Simulation summary

β-Si3N4(0001) with 6.0 F and 6.0 NH per nm², C atom (in C4H10AlO; bonded to H, O and 2 C) of reacted AlMe2(OiPr) (split into C4H10AlFO (with F from the slab, on F) and CH3 (on Si)), areal coverage of 0.67 per square nanometer by HSE06 ΔSCF on r²SCAN+rVV10 geometries (remark: not checked against measurements; other products may be lower) → C 1s binding energy shift relative to C bonded to H, O and 2 C in gas-phase AlMe2(OiPr) -0.61 eV
monoclinic ZrO2(-111) hydroxylated to 4.5 bridged OH groups/nm², C atom (bonded to O and Mo; one of 6 alike) of intact adsorbed Mo(CO)6, areal coverage of 0.75 per square nanometer by HSE06 ΔSCF on r²SCAN+rVV10 geometries (remark: not checked against measurements; less sure, as electrons probably drifted into a level that the hole pulls down) → core-level C 1s binding-energy shift (relative to C bonded to O and Mo in gaseous hexacarbonylmolybdenum) -0.56 eV
NiSi(010) (clean surface, Pnma indexing, b = shortest axis), C atom (in C2H5; bonded to 3 H and C) of reacted ZnEt2 (split into C2H5Zn (on Ni and Si) and C2H5 (on Si)), areal coverage of 0.44 per square nanometer by RPBE ΔSCF on r²SCAN+rVV10 geometries (remark: not checked against measurements; the thin slab distorts; the surface is metastable, as it has a lower form; other products may be lower) → C 1s binding energy plus adsorbate-free surface work function, minus the 1s binding energy of C bonded to 3 H and C in gaseous diethylzinc -1.47 eV
ordered Hf0.5Zr0.5O2 [Pc, monoclinic], (C_O–N_O) defect complex, polar orthorhombic phase, Hf and Zr in alternate (001) planes, charge +1, on the O site with 2 Hf at 2.12 to 2.24 Å and 2 Zr at 2.15 to 2.26 Å and the O site with 2 Hf at 2.13 to 2.25 Å and 2 Zr at 2.13 to 2.26 Å, atom: C with 1 N at 1.32 Å, 2 Zr at 2.20 to 2.23 Å and 2 Hf at 2.52 to 2.88 Å, part of the defect by r²SCAN ΔSCF (remark: such values missed their lab check) → C 1s BE shift referenced to the carbon-on-oxygen defect with charge -2 4.72 eV, C 1s BE shift due to initial-state effects, relative to the C-on-O defect at q = -2 4.33 eV, final-state contribution to the C 1s core-level shift relative to C on the O site in charge state -2 0.39 eV
clean Mo(110), C atom (bonded to H, N and C) of intact adsorbed pyridine, areal coverage of 0.89 per square nanometer by RPBE ΔSCF on r²SCAN+rVV10 geometries (remark: not checked against measurements) → core-level C 1s binding-energy shift (relative to C bonded to H, N and C in gaseous pyridine, after adding the adsorbate-free surface's work function) -1.65 eV
amorphous SiO2 with 4.1 OH per nm², C atom (in C3H7AlO; bonded to H, O and 2 C) of the adsorbed product of the step O-H* + O-AlMe(OiPr)* → (O)2Al(OiPr)* + CH4 (earlier: AlMe2(OiPr) monomer binds at O-H and loses Me as CH4), coverage 0.69 per nm² by HSE06 ΔSCF on r²SCAN+rVV10 geometries (remark: not checked against measurements; one small patch, and a learned potential made the glass; the surface is metastable, as it has a lower form; the product may have lower forms) → C 1s binding energy shift relative to C bonded to H, O and 2 C in gas-phase AlMe2(OiPr) 0.60 eV
clean C54-TiSi2(001), C atom (in C3H9Si; bonded to 3 H and Si; one of 2 alike) of reacted SiMe3Cl (split into C3H9Si (on Si and Ti) and Cl (on Ti)), areal coverage of 0.64 per square nanometer by RPBE ΔSCF on r²SCAN+rVV10 geometries (remark: not checked against measurements; the thin slab distorts; the surface is metastable, as it has a lower form; other products may be lower) → binding-energy shift ΔEB of the C 1s level from that of C bound to 3 H and Si in gaseous (CH3)3SiCl after addition of the adsorbate-free surface's work function φ -2.03 eV
amorphous InGaZnO4 with 6.9 OH groups/nm², C atom (bonded to 3 H and Al; C-Al 1.95 Å) of intact adsorbed AlMe2Cl, areal coverage of 0.86 per square nanometer by HSE06 ΔSCF on r²SCAN+rVV10 geometries (remark: not checked against measurements; one small patch, and a learned potential made the glass; the surface is metastable, as it has a lower form; a bond of the surface opens) → C 1s CLS (reference: C bonded to 3 H and Al in AlMe2Cl gas) -1.70 eV
bare NiAl(110), C atom (in CH3; bonded to 3 H, and to Al and 2 Ni of the surface) of reacted GaMe3 (split into C2H6Ga (on Ni) and CH3 (on Al and Ni)), coverage 1.08 per nm² by r²SCAN ΔSCF on r²SCAN+rVV10 geometries (remark: not checked against measurements; other products may be lower) → shift in carbon 1s binding energy from that of carbon bonded to 3 H and Ga in trimethylgallium vapour, on adding the work function of the surface without the adsorbate -0.70 eV, initial-state part of the C 1s shift (relative to C bonded to 3 H and Ga in gaseous GaMe3, after adding the adsorbate-free surface's work function) 2.27 eV, final-state (screening) part of the C 1s shift (relative to C bonded to 3 H and Ga in gaseous GaMe3, after adding the adsorbate-free surface's work function) -2.97 eV
amorphous Al2O3 with 7.2 OH groups/nm², C atom (bonded to 3 H and Si; C-Si 1.88 Å; one of 2 alike) of intact adsorbed trimethyl(pyrrolidino)silane, areal coverage of 0.90 per square nanometer by r²SCAN ΔSCF on r²SCAN+rVV10 geometries (remark: not checked against measurements; one small patch, and a learned potential made the glass; the surface is metastable, as it has a lower form; a bond of the surface opens) → core-level C 1s binding-energy shift (relative to C bonded to 3 H and Si in gaseous SiMe3(NC4H8)) 0.52 eV, initial-state part of the C 1s shift (relative to C bonded to 3 H and Si in gaseous SiMe3(NC4H8)) 1.26 eV, final-state (screening) part of the C 1s shift (relative to C bonded to 3 H and Si in gaseous SiMe3(NC4H8)) -0.74 eV
bare, unpassivated (100) TiN, C atom (bonded to 2 O and C) of intact adsorbed acetic acid, areal coverage of 0.86 per square nanometer by RPBE ΔSCF on r²SCAN+rVV10 geometries (remark: not checked against measurements) → C 1s core-electron binding energy shift (ΔCEBE) from C attached to 2 O and another C in an isolated AcOH molecule, with the adsorbate-free slab's work function added -4.83 eV
clean Ru(0001), C atom (bonded to 3 H and Si; one of 3 alike) of intact adsorbed SiMe3(NEt2), areal coverage of 0.99 per square nanometer by r²SCAN ΔSCF on r²SCAN+rVV10 geometries (remark: not checked against measurements; the hole is probably overscreened in this small cell; a charge-transfer final state, so the main line may lie higher) → core-level C 1s binding-energy shift (relative to C bonded to 3 H and Si in gaseous SiMe3(NEt2), after adding the adsorbate-free surface's work function) 0.64 eV, final-state (screening) part of the C 1s shift (relative to C bonded to 3 H and Si in gaseous SiMe3(NEt2), after adding the adsorbate-free surface's work function) -1.31 eV
adsorbate-free Si(100) with buckled Si-Si dimers in a p(2×2) arrangement, C atom (bonded to 2 H and O, and to Si of the surface) of intact adsorbed HCHO, areal coverage of 0.85 per square nanometer by HSE06 ΔSCF on r²SCAN+rVV10 geometries (remark: not checked against measurements) → C 1s core-level shift (CLS) referenced to C coordinated by 2 H and O in gas-phase HCHO -4.50 eV
bare Rh(111), C atom (bonded to 3 H and Al, and to Rh of the surface; one of 2 alike) of intact adsorbed AlMe3, coverage 1.01 per nm² by PBEsol ΔSCF on r²SCAN+rVV10 geometries (remark: not checked against measurements) → chemical shift of the carbon 1s binding energy relative to carbon bound to 3 H and Al in vapour-phase trimethylaluminium, after adding the work function that the surface has before adsorption -0.58 eV
hydroxylated m-HfO2(-111) with terminal and bridging OH coverages of 2.3 and 2.3 nm⁻², C atom (in C2H3O2; bonded to 3 H and C) of reacted acetic acid (split into C2H3O2 (on Hf) and H (on O)), areal coverage of 0.76 per square nanometer by HSE06 ΔSCF on r²SCAN+rVV10 geometries (remark: not checked against measurements; other products may be lower) → C 1s CLS vs. the C site with 3 H and one C as bonded neighbors in gas-phase AcOH -0.83 eV
SiO2 on the polar faces of 4H-SiC (model 2), C atom (bonded to 4 Si at 1.89 to 1.94 Å; 1.9 Å from the defect's centre; 1.3 Å into the 4H-SiC from the interface at the Si face (0001) of 4H-SiC) at a Si dangling bond (backed by three C) (charge 0; spin moment 1 μB; 0.8 Å into the 4H-SiC from the interface at the Si face (0001) of 4H-SiC) in a stack by PBEsol ΔSCF on HSE06 geometries (remark: atoms' shifts narrowly missed their lab check; one small model of the interface; the mean of any spin-split line) → C 1s core-level shift relative to the mean binding energy inside defect-free 4H-SiC 0.26 eV
clean Ir(111), C atom (bonded to 3 H and Si; one of 3 alike) of intact adsorbed SiMe3(NMe2), areal coverage of 0.98 per square nanometer by r²SCAN ΔSCF on r²SCAN+rVV10 geometries (remark: not checked against measurements) → shift in carbon 1s binding energy, after adding the work function of the surface without adsorbate, from that of C bonded to 3 H and one Si in N,N-dimethyltrimethylsilylamine vapour -0.39 eV, initial-state C 1s binding-energy shift vs. C bound to 3 H and Si in gas-phase (dimethylamino)trimethylsilane, after adding the adsorbate-free substrate's work function 1.67 eV, ΔBE_final(C 1s) (screening term, vs C bonded to 3 H and Si in gas-phase Me3SiNMe2, adsorbate-free surface WF added) -2.06 eV
distorted, bare (100) slab of cubic TaN, C atom (bonded to 3 H and N; one of 6 alike) of intact adsorbed HfCp(NMe2)3, areal coverage of 0.65 per square nanometer by RPBE ΔSCF on r²SCAN+rVV10 geometries (remark: not checked against measurements; the thin slab distorts; the surface is metastable, as it has a lower form; the slab is probably too thin, so it may be 0.4 eV off; a bond of the surface opens) → EB(C 1s) + Φ(adsorbate-free surface) − EB(C 1s, C bonded to 3 H and N in gas-phase HfCp(NMe2)3) -1.40 eV
bare, unpassivated (10-10) AlN, C atom (bonded to 3 H and C; one of 2 alike) of intact adsorbed acetylacetone (enol), areal coverage of 1.08 per square nanometer by PBEsol ΔSCF on r²SCAN+rVV10 geometries (remark: not checked against measurements; at best metastable, as a reacted form is lower) → ΔBE(C 1s) vs. C bonded to 3 H and C in Hacac(g) (heavy neighbor at 1.50 Å) -0.84 eV